Calculated properties

compound & method & remark & result \\
\hline
SiH3Cl/C54-TiSi2(131) (Si/Ti-terminated, axis convention a < b < c) & rev-vdW-DF2 & some starts fell apart, so it may be short-lived & shortest Si–Ti bond length between adsorbate and surface 2.56 Å; shortest H–Ti bond length between adsorbate and surface 1.85 Å; shortest Cl–Ti bond length between adsorbate and surface 2.33 Å; r_max(Si–H), adsorbate-internal bonds 1.68 Å; Si–Cl bond length in the adsorbate 2.51 Å \\
SiH3F on Si/Ti-terminated Ti5Si3(0001) & rev-vdW-DF2 & the program warned about an electronic state & shortest Si–Ti bond length between adsorbate and surface 2.58 Å; shortest H–Ti bond length between adsorbate and surface 1.86 Å; F–Si bond length in the adsorbate 1.62 Å; Si–H bond length in the adsorbate 1.64 Å \\